{"formula": "clean RuAl(110) slab", "case": "surface Ru atom (bonded to 6 Al and 4 Ru, and to C and W of the adsorbate; 0.1 Å above the adsorbate-free surface's top heavy atom; one of 2 alike) beside reacted W(CO)6 (split into C4O4W (on Al and Ru) and 2 × CO (on Ru)), 1.00 nm⁻² coverage", "xc": "r2SCAN ΔSCF on r2SCAN+rVV10 geometries", "remark": "its lab check passed, but had no case like this; other products may be lower", "core-level Ru 3d5/2 binding-energy shift (relative to the substrate's own line) [eV]": 0.50, "initial-state part of the Ru 3d5/2 shift (relative to the substrate's own line) [eV]": 0.42, "final-state (screening) part of the Ru 3d5/2 shift (relative to the substrate's own line) [eV]": 0.08}